the Si (001) surface in No. 11 (15.7 Å film, hydrogen-capped) was studied in TASK, where its calculated band gap equals 0.73 eV. Experimentally, bulk Si (α) has a band gap of 1.1 eV.
Within r²SCAN, Co₁₀Ni₅Pt in No. 71 is found to have a calculated band gap of 0.00 eV.
Ag₂Al₂Co in No. 107 was studied in PBEsol, where its calculated band gap equals 0.00 eV.
The (10-10) surface of NiAl6 in R-3 (10.5 Å film) was studied in LDA, where its calculated band gap equals 0.00 eV.